At the transition-state theory on ωB97M-V//r2SCAN+rVV10 level, the reaction RuEt(CO)2* + H2 → RuH(CO)2* + C2H6 on amorphous HfO2 with 6.7 OH per nm², carrying the product of O-H* + RuCpEt(CO)2 → O-RuEt(CO)2* + CpH (1.19 nm² cell, gas at 10 Pa) (remark: not checked against measurements; one patch of a glass that a learned potential made; the precursor's own reaction is doubtful) shows a log10 of the reverse rate constant in s⁻¹ (250 °C) of 2.0 and a log10 of the reaction probability per collision (250 °C) of -6.1. According to transition-state theory on r2SCAN+rVV10, the reaction C4H7O2* + H2 → nPrCOOH + H* at a full inhibitor layer of butanoic acid (bound by nPrCOOH → C4H7O2* + ½ H2; 5.6 per nm²) on pristine (100) surface of TiN (1.78 nm² cell, gas at 10 Pa) (remark: this method missed its lab check on layers' densities and losses; other bonds change too; the loss may only thin the layer) has a log10 of the net rate per site in s⁻¹, ignoring competing reactions (150 °C) of -28.0, a log10 of the net rate per site in s⁻¹, ignoring competing reactions (250 °C) of -22.0, a log10 of the net rate per site in s⁻¹, ignoring competing reactions (350 °C) of -18.0 and a log10 of the net rate per site in s⁻¹, ignoring competing reactions (450 °C) of -15.1. According to rev-vdW-DF2//r2SCAN+rVV10, the reaction Ru(tmm)(CO)3 → C7H5O3Ru* + H* (by C-H scission; Ru(tmm)(CO)3 = tricarbonyl(trimethylenemethane)ruthenium) at a full inhibitor layer of acetone (bound by acetone → C3H5O* + ½ H2; 4.4 per nm²) on bare Ru(0001) (1.57 nm² cell) (remark: not checked against measurements; an unconfirmed saddle; the inhibitors move aside, over an unknown barrier) has a transition-state energy (relative to the separated reactants) of 0.85 eV, an activation barrier (from the adsorbed state) of 1.46 eV and a shift of the transition-state energy by the inhibitor (inhibited less uninhibited surface, each at its best site) of 3.89 eV. According to transition-state theory on r2SCAN+rVV10, the reaction HfCl4 → HfCl3* + Cl* at a full inhibitor layer of octylphosphonic acid (bound by OctPO3H2 → PC8H18O3* + ½ H2; 5.4 per nm²), less one molecule per cell, on clean (111) surface of copper (1.48 nm² cell, gas at 10 Pa) (remark: not checked against measurements; from a constrained structure, not a true saddle; the inhibitors move aside, over an unknown barrier; the reference layer relaxed to a lower form; the top may be a constrained point on the way into the layer; with estimated vibrations) has a log10 of the net rate per site in s⁻¹, ignoring competing reactions (150 °C) of -12.7, a log10 of the net rate per site in s⁻¹, ignoring competing reactions (250 °C) of -10.2 and a log10 of the net rate per site in s⁻¹, ignoring competing reactions (350 °C) of -8.4. According to r2SCAN+rVV10, the reaction [C4H9S]* + Hf(OtBu)4 → OtBu* + [C4H9S]Hf(OtBu)3 (Hf(OtBu)4 = tetrakis(tert-butoxo)hafnium) at a full inhibitor layer of butanethiol (bound by BuSH → C4H9S* + ½ H2; 6.1 per nm²) on bare W(110) (1.48 nm² cell) (remark: not checked against measurements; a surface atom is drawn up, over an unknown barrier; an inhibitor lifts off the surface, over an unknown barrier; from a constrained structure, not a true saddle) has a transition-state energy (relative to the separated reactants) of 8.36 eV and an activation barrier (from the adsorbed state) of 8.98 eV. At the r2SCAN+rVV10 level, the reaction O-H* + Ir(MeCp)(chd) → O-Ir(MeCp)(chd·H)* (Ir(MeCp)(chd) = (1,3-cyclohexadiene)(methylcyclopentadienyl)iridium) at a full inhibitor layer of (dimethylamino)trimethylsilane (bound by SiMe3(NMe2) + H* → SiC3H9* + C2H7N; 2.8 per nm²) on a-SiO₂ (4.1 OH/nm²) (1.45 nm² cell) (remark: not checked against measurements; from a constrained structure, not a true saddle; one patch of a glass that a learned potential made; the slab has a lower form) shows a transition-state energy (relative to the separated reactants) of 4.93 eV, an activation barrier (from the adsorbed state) of 5.56 eV and a shift of the transition-state energy by the inhibitor (inhibited less uninhibited surface, each at its best site) of 5.00 eV. According to optB88-vdW//r2SCAN+rVV10, HfCl4 adsorbed on a full inhibitor layer of (dimethylamino)trimethylsilane (bound by SiMe3(NMe2) → SiC5H14N* + ½ H2; 2.0 per nm²) on clean (111) surface of rhodium (0.99 nm² cell) (remark: not checked against measurements; it binds more strongly between the inhibitors; its electronic state is in doubt; r2SCAN+rVV10's magnetism here may be an artefact) has a molecular adsorption energy (negative if bound) of -0.86 eV. According to r2SCAN+rVV10, the reaction Mo(CO)6 → Mo(CO)5* + CO on θ-TaN(0001) slab with a complete layer of NH sitting where the next N atoms would be (0.89 nm² cell) (remark: a structure isn't fully relaxed) has a Bader charge of the reacting N atom at the transition state of -1.43 e, a Bader charge of the reacting H atom at the transition state of 0.35 e, a Bader charge of the reacting Mo atom at the transition state of 1.36 e and a Bader charge of the reacting C atom at the transition state of 1.15 e. According to transition-state theory on r2SCAN+rVV10, the reaction Ru(EtCp)2 → Ru(EtCp)* + EtCp* (Ru(EtCp)2 = bis(ethylcyclopentadienyl)ruthenium) at a full inhibitor layer of (dimethylamino)trimethylsilane (bound by SiMe3(NMe2) → SiC5H14N* + ½ H2; 1.9 per nm²), less one molecule per cell, on bare Ir(111) (1.59 nm² cell, gas at 10 Pa) (remark: not checked against measurements; from a constrained structure, not a true saddle; with estimated vibrations) has a Arrhenius activation energy of the reaction from the adsorbed state (250 °C) of 0.01 eV, a log10 of the prefactor of the reaction from the adsorbed state in s⁻¹ (250 °C) of 12.7, a log10 of the rate constant of the reaction from the adsorbed state in s⁻¹ (250 °C) of 12.6, a log10 of the reverse rate constant in s⁻¹ (250 °C) of 5.8 and a log10 of the forward rate per site in s⁻¹, ignoring the reverse reaction (250 °C) of 4.1. At the r2SCAN+rVV10 level, MoCl5 adsorbed on a full inhibitor layer of octylphosphonic acid (bound by OctPO3H2 → PC8H18O3* + ½ H2; 5.9 per nm²) on clean (110) surface of molybdenum (1.54 nm² cell) (remark: the adsorbed precursor is ionized, so this holds only at about one per cell) shows a shortest distance from the molecule's Mo to an inhibitor's H of 2.87 Å, a height of the precursor's Mo above the undisturbed layer's top heavy atom of 3.0 Å and a net Bader charge of the adsorbed molecule of -0.47 e. According to ωB97M-V//r2SCAN+rVV10, the reaction O-[C3H9Si]* + HfCl4 → O-HfCl3* + [C3H9Si]Cl at a full inhibitor layer of (dimethylamino)trimethylsilane (bound by SiMe3(NMe2) + H* → SiC3H9* + C2H7N; 2.8 per nm²) on hydroxyl-covered wurtzite ZnO(0001) (bridging OH coverage 5.6 nm⁻²) (1.44 nm² cell) (remark: not checked against measurements; the polar slab has an unscreened field; the top may be a constrained point on the way into the layer) has a transition-state energy (relative to the separated reactants) of 0.06 eV. According to transition-state theory on ωB97M-V//r2SCAN+rVV10, the reaction Hf(MeCp)2Me(OMe) → Hf(MeCp)2(OMe)* + Me* (opening one of the surface's Si-Si bonds; Hf(MeCp)2Me(OMe) = methoxo(methyl)bis(methylcyclopentadienyl)hafnium) on H/Si(100)-(2×1) at one H per dimer atom (1.18 nm² cell, gas at 10 Pa) (remark: r2SCAN+rVV10 missed its lab check on sticking probabilities; from a constrained structure, not a true saddle; the product can fall back, so it assumes a further step that takes 1 s; with estimated vibrations) has a log10 of the net rate per site in s⁻¹, ignoring competing reactions (150 °C) of -12.6, a log10 of the net rate per site in s⁻¹, ignoring competing reactions (250 °C) of -10.9, a log10 of the net rate per site in s⁻¹, ignoring competing reactions (350 °C) of -10.1 and a log10 of the net rate per site in s⁻¹, ignoring competing reactions (450 °C) of -10.9. At the transition-state theory on optB88-vdW//r2SCAN+rVV10 level, the reaction RuCp2 → C10H9Ru* + H* (by C-H scission; RuCp2 = bis(cyclopentadienyl)ruthenium) on pristine W-terminated WC(0001) surface (0.88 nm² cell, gas at 10 Pa) (remark: r2SCAN+rVV10 missed its lab check on sticking probabilities; a lower, reacted state exists; the saddle may be that of another motion) shows a log10 of the reverse rate constant in s⁻¹ (250 °C) of -1.9 and a log10 of the reaction probability per collision (250 °C) of 0.0. According to transition-state theory on r2SCAN+rVV10, the reaction MoCl5 → MoCl4* + Cl* at a full inhibitor layer of (dimethylamino)trimethylsilane (bound by SiMe3(NMe2) → SiC5H14N* + H*; 2.7 per nm²), less one molecule per cell, on pristine Si–Co–Si trilayer-terminated CoSi₂(111) (1.10 nm² cell, gas at 10 Pa) (remark: not checked against measurements; from a constrained structure, not a true saddle; the adsorbed precursor is ionized, so this holds only at about one per cell; with estimated vibrations) has a log10 of the forward rate per site in s⁻¹, ignoring the reverse reaction (400 °C) of 4.1. According to rev-vdW-DF2//r2SCAN+rVV10, the reaction [C2H5O]* + Ru(tmm)(CO)3 → [C2H5O]Ru(tmm)(CO)2* + CO (Ru(tmm)(CO)3 = tricarbonyl(trimethylenemethane)ruthenium) at a full inhibitor layer of ethanol (bound by EtOH + OH* → C2H5O* + H2O; 3.4 per nm²) on amorphous MoO3 with 4.1 OH per nm² (a model of molybdenum's native oxide) (1.46 nm² cell) (remark: not checked against measurements; a structure isn't fully relaxed; one patch of a glass that a learned potential made) has a reaction energy (from the separated reactants to the adsorbed products) of 1.23 eV. At the transition-state theory on optB88-vdW//r2SCAN+rVV10 level, the reaction [C6H5O]* + Hf(NMe2)4 → NMe2* + [C6H5O]Hf(NMe2)3 (Hf(NMe2)4 = tetrakis(dimethylamido)hafnium) at a full inhibitor layer of phenol (bound by phenol → C6H5O* + H*; 1.7 per nm²), less one molecule per cell, on amorphous Si3N4 with 4.3 NH2 and 4.3 NH per nm² (1.16 nm² cell, gas at 10 Pa) (remark: not checked against measurements; from a constrained structure, not a true saddle; its edge-sharing tetrahedra may be unusually reactive; one patch of a glass that a learned potential made; the slab has a lower form; with estimated vibrations) shows a log10 of the rate constant of the reaction from the adsorbed state in s⁻¹ (250 °C) of 0.3. At the transition-state theory on r2SCAN+rVV10 level, the reaction Ru(C6H6)(chd·H)* + H2 → Ru(chd·H)(H2)* + C6H6 (with the co-reactant's H-H bond parted) on amorphous Al₂O₃ at 7.2 OH·nm⁻² bearing the O-Ru(C₆H₆)(chd·H)* species left when Ru(C₆H₆)(chd) reacts with O-H* and the H goes onto the chd ring (1.11 nm² cell, gas at 10 Pa) (remark: not checked against measurements; a higher saddle may lie on the way; a lower path may exist; one patch of a glass that a learned potential made; the slab has a lower form; with estimated vibrations) shows a log10 of the net rate per site in s⁻¹, ignoring competing reactions (150 °C) of -6.9, a log10 of the net rate per site in s⁻¹, ignoring competing reactions (250 °C) of -4.9, a log10 of the net rate per site in s⁻¹, ignoring competing reactions (350 °C) of -3.5 and a log10 of the net rate per site in s⁻¹, ignoring competing reactions (450 °C) of -2.4. According to rev-vdW-DF2//r2SCAN+rVV10, the reaction Ru(chd)(C6H5)* + H2 → Ru(C6H5)(H2)* + chd (with the co-reactant's H-H bond parted) on Cu2O(100) with 5.6 bridging OH per nm² (a model of copper's native oxide), carrying the product of Ru(C6H6)(chd) → C12H13Ru* + H* (by C-H scission, and then H2O leaves to the gas, taking the surface's OH with it) (1.43 nm² cell) (remark: not checked against measurements; a higher saddle may lie on the way; a lower path may exist; an unconfirmed saddle; the precursor's own reaction is doubtful; the saddle may be that of another motion) has an activation barrier (from the adsorbed state) of 1.31 eV and a transition-state energy (relative to the separated reactants) of 1.21 eV. At the r2SCAN+rVV10 level, a full inhibitor layer of butanethiol (bound by BuSH + OH* → C4H9S* + H2O) on GaN(0001) with three OH and one H₂O per four surface Ga atoms (1.05 nm² cell, 2.9 molecules per nm²) (remark: another form might fill its gaps; the slab has a lower form; this layer may not form) shows a mean length of the S-Ga bonds to the surface of 2.28 Å, a mean Bader charge of a molecule's largest adsorbed fragment of -0.47 e and a change in the cell's dipole moment from the uninhibited surface (positive if its positive end points outward) of 0.35 e Å. According to optB88-vdW//r2SCAN+rVV10, the reaction Mo(PhEt)2 → Mo(PhEt)* + PhEt (Mo(PhEt)2 = bis(ethylbenzene)molybdenum) on AlN(0001) with three NH₂ and one NH₃ per four surface Al atoms (1.00 nm² cell) (remark: r2SCAN+rVV10 missed its lab check on barriers; a higher saddle may lie on the way; a lower path may exist; a structure isn't fully relaxed; an unconfirmed saddle; the polar slab has an unscreened field) has a transition-state energy (relative to the separated reactants) of 0.81 eV. At the r2SCAN+rVV10 level, the reaction Si-H* + GeCl4 → Si-GeCl3* + HCl on H-covered Si₀.₅Ge₀.₅(100)-(2×1) in which both atoms of every dimer carry one H each (1.22 nm² cell) (remark: one random arrangement of the alloy; other bonds change too) shows a length of the new Ge-Si bond in the product of 2.39 Å. According to r2SCAN+rVV10, tetrakis(dimethylamido)hafnium adsorbed on a full inhibitor layer of (dimethylamino)trimethylsilane (bound by SiMe3(NMe2) → SiC3H9* + C2H6N*; 1.3 per nm²), less one molecule per cell, on pristine C54-TiSi₂(001) (1.57 nm² cell) (remark: not checked against measurements; includes a rearrangement of the surface; the slab has a lower form) has a molecular adsorption energy (negative if bound) of -3.27 eV. According to transition-state theory on ωB97M-V//r2SCAN+rVV10, the reaction C6H6N* + H* → aniline at a full inhibitor layer of aniline (bound by aniline + OH* → C6H6N* + H2O; 3.3 per nm²) on (0001) facet of hexagonal La₂O₃ bearing 10.0 hydroxyl (OH) groups per square nanometer (1.20 nm² cell) (remark: r2SCAN+rVV10 missed its lab check on layers' densities and losses; other bonds change too; the loss may only thin the layer; the slab has a lower form; the surface has many forms, and lower ones may exist) has a log10 of the net rate per site in s⁻¹, ignoring competing reactions (150 °C) of -1.3, a log10 of the net rate per site in s⁻¹, ignoring competing reactions (250 °C) of 2.5, a log10 of the net rate per site in s⁻¹, ignoring competing reactions (350 °C) of 5.0 and a log10 of the net rate per site in s⁻¹, ignoring competing reactions (450 °C) of 6.7. At the transition-state theory on HSE06-D3(BJ)//r2SCAN+rVV10 level, the reaction O-H* + HfCp2Me2 → O-Hf(C5H5)Me2* + CpH (HfCp2Me2 = bis(cyclopentadienyl)dimethylhafnium) on wurtzite-type CoO(0001) surface with a bridging OH coverage of 5.7 nm⁻² (model of the native oxide of Co) (1.40 nm² cell, gas at 10 Pa) (remark: r2SCAN+rVV10 missed its lab check on sticking probabilities; a lower path may exist; with estimated vibrations) shows a log10 of the rate constant of the reaction from the adsorbed state in s⁻¹ (250 °C) of 4.0. According to transition-state theory on HSE06-D3(BJ)//r2SCAN+rVV10, the reaction O-H* + MoCl5 → O-MoCl4* + HCl at a full inhibitor layer of ethanol (bound by EtOH + OH* → C2H5O* + H2O; 4.7 per nm²), less one molecule per cell, on a-Ta₂O₅ (4.7 OH/nm²) (1.27 nm² cell, gas at 10 Pa) (remark: not checked against measurements; a surface atom is drawn up, over an unknown barrier; from a constrained structure, not a true saddle; one patch of a glass that a learned potential made; the inhibitors move aside, over an unknown barrier; the slab has a lower form; the top may be a constrained point on the way into the layer; with estimated vibrations) has a Arrhenius activation energy of the reaction from the adsorbed state (400 °C) of 1.00 eV, a log10 of the reverse rate constant in s⁻¹ (400 °C) of 3.8 and a log10 of the reaction probability per collision (400 °C) of -1.6.